Calculated properties

AuCu2InSn4 [P-3m1, no. 164], (11-20) face, thickness t = 10.8 Å; r2SCAN+SOC; calculated energy gap 0.00 eV
zinc-blende AlP [F-43m, no. 216], substitutional iridium impurity at the aluminum site (IrAl), 1 of 27 replaced; PBEsol (remark: doubtful); substitutional energy 2.20 eV